First-principles data

The etch step (*O)3Si(OH) + HF(g) + HF(g) → (*O)2SiF(OH) + *OH + HF(g) (HF breaking the Si-O back bond, with a second HF as the proton's relay) on amorphous SiO₂ with a free OH density of 1.4 nm⁻² (surface Si with pre-reaction bonds to O of 1.62, 1.63, 1.65 and 1.66 Å, of which the 1.66 Å one breaks, lateral cell area 1.45 nm²) was studied in transition-state theory on RPBE//r2SCAN+rVV10 (remark: r2SCAN+rVV10 missed its lab check on barriers; a higher saddle may lie on the way; a lower adsorbed state, with the proton already passed, may exist; one patch of a glass that a learned potential made; one site of one small amorphous model; the surface is metastable, as it has a lower form), where its log10 of the rate constant of crossing the barrier in s⁻¹ (from the adsorbed state, 25 °C) equals 0.1, its log10 of the rate constant of crossing the barrier in s⁻¹ (from the adsorbed state, 250 °C) equals 5.5 and its log10 of the rate constant of crossing the barrier in s⁻¹ (from the adsorbed state, 600 °C) equals 8.4.
Within transition-state theory on HSE06-D3(BJ)//r2SCAN+rVV10 with a ωB97M-V cluster correction, the reaction PH2C(CH3)3(g) → PHC(CH3)3* + H* (dissociative adsorption) at the two atoms of one dimer (bare Si and bare Si) on otherwise chlorine-covered silicon (001)-(2×1) surface (in-plane supercell area 2.36 nm²) (remark: r2SCAN+rVV10 missed its lab check on barriers) is found to have a log10 of the rate constant of crossing the barrier in s⁻¹ (from the adsorbed state, 400 °C) of 4.0, a log10 of the rate constant of crossing the barrier in s⁻¹ (from the adsorbed state, 600 °C) of 6.1, a log10 of the rate constant of crossing the barrier in s⁻¹ (from the adsorbed state, 800 °C) of 7.4 and a log10 of the rate constant of crossing the barrier in s⁻¹ (from the adsorbed state, 1000 °C) of 8.3.
The reaction Cl* + H* → HCl(g) (recombinative desorption) at the two atoms of one dimer (Ge-Cl and Ge-H) on Ge-terminated Si(001)-(2×1), clean apart from the reaction site, with Ge as the top atomic layer (in-plane supercell area 2.36 nm²) was studied in transition-state theory on rev-vdW-DF2//r2SCAN+rVV10 (remark: r2SCAN+rVV10 missed its lab check on barriers; the products lie above the transition state), where its log10 of the rate constant of crossing the barrier in s⁻¹ (400 °C) equals 2.8, its log10 of the rate constant of crossing the barrier in s⁻¹ (600 °C) equals 5.2, its log10 of the rate constant of crossing the barrier in s⁻¹ (800 °C) equals 6.7 and its log10 of the rate constant of crossing the barrier in s⁻¹ (1000 °C) equals 7.7.
The reaction SiH3* + H* → SiH2* + H2(g) (elimination from an adsorbed fragment; the group's H leaves with the other site's H, and its Si atom bonds to that site) at two neighbouring atoms of a step's edge (C-SiH3 and C-H) on bilayer-stepped 4H-SiC(0001), otherwise H-saturated (in-plane supercell area 2.62 nm²) was studied in transition-state theory on ωB97M-V//r2SCAN+rVV10 (remark: not checked against measurements), where its log10 of the rate constant of crossing the barrier in s⁻¹ (from the start of the path, 1100 °C) equals 0.8, its log10 of the rate constant of crossing the barrier in s⁻¹ (from the start of the path, 1350 °C) equals 2.8 and its log10 of the rate constant of crossing the barrier in s⁻¹ (from the start of the path, 1600 °C) equals 4.3.